DFT results

| crystal | space group | system | functional | result |
|---|---|---|---|---|
| tetragonal LaZrRh | I4/mmm | - | r2SCAN+rVV10 | ΔH_f -0.5 eV/atom |
| orthorhombic Pd2PtCu(1 0 0) | Cmmm | - | r2SCAN | surface energy per unit area 1.9 J m-2 |
| MnSb2O6 | P321 | element: Cu | the filling of voids (a learned potential's choice of filling) | inserted Cu per f.u. 1 |
| sulvanite Cu3NbTe4 | P-43m | - | HSE06 | computed E_g 1.5 eV |